Q: What does DFT-PBEsol give for a sheet of Al6Te2SSe3 (remark: doubtful: the cell and its end members may not have kept one structure)?
A: The energy of mixing from Al2TeSe and Al2SSe as such sheets is -11.11 meV/atom.